1. zinc blende gallium phosphide (space group F-43m), Cd_Ga, charge -1, atom: P with 3 Ga at 2.32 Å and 1 Cd at 2.49 Å, 2.5 Å from the defect: r2SCAN ΔSCF (remark: such values missed their lab check, which had only other elements; one k-point can split like atoms by about 0.3 eV) core-level P 2p binding-energy shift (relative to the perfect crystal) -0.71 eV, initial-state part of the P 2p shift (relative to the perfect crystal) -0.73 eV, final-state (screening) part of the P 2p shift (relative to the perfect crystal) 0.02 eV
2. 4H-silicon carbide (space group P6_3mc), nearest-neighbor As_Si–P_Si pair, 4H polytype, charge 0, on the Si site with 4 C at 1.88 to 1.89 Å and the Si site with 4 C at 1.89 to 1.90 Å, atom: P with 4 C at 1.67 to 1.94 Å, part of the defect: HSE06 ΔSCF on r2SCAN geometries (remark: such values missed their lab check, which had only other elements) core-level P 2p binding-energy shift (relative to P on Si's site at charge +1) -1.33 eV
3. zirconium silicate (space group I4_1/amd), nearest-neighbor P_Si–V_Zr pair, charge -3, atom: P with 4 O at 1.50 to 1.58 Å, part of the defect: r2SCAN ΔSCF (remark: such values missed their lab check, which had only other elements) core-level P 2p binding-energy shift (relative to P on Si's site at charge +1) -1.61 eV, initial-state part of the P 2p shift (relative to P on Si's site at charge +1) -1.61 eV, final-state (screening) part of the P 2p shift (relative to P on Si's site at charge +1) 0.00 eV
4. zinc blende indium phosphide (space group F-43m), Ru_In, charge +1, atom: P with 1 Ru at 2.27 Å and 3 In at 2.63 Å, 2.3 Å from the defect: HSE06 ΔSCF on r2SCAN geometries (remark: such values missed their lab check, which had only other elements; one k-point can split like atoms by about 0.3 eV) core-level P 2p binding-energy shift (relative to the perfect crystal) 0.60 eV
5. hafnium silicate (space group I4_1/amd), nearest-neighbor P_Si–H_i pair, charge -2, atom: P with 3 O at 1.57 to 1.60 Å and 1 Si at 2.30 Å, part of the defect: PBEsol ΔSCF on r2SCAN geometries (remark: such values missed their lab check, which had only other elements) core-level P 2p binding-energy shift (relative to P on Si's site at charge +1) -2.85 eV